Calculated properties

Crystal; Theory; Remark; Minimum adatom–N distance in the ground-state adsorption geometry [angstrom]; Height above the topmost atom of the clean surface at the most stable adsorption site [angstrom]; Bader charge at the most stable site [e]; abs(ms) of the adatom from Hirshfeld partitioning, lowest-energy adsorption site [Bohr magnetons]
a single Pb adatom on bare TiN(100); r²SCAN+rVV10; the program warned about an electronic state; 2.30; 2.19; -0.19; 0.00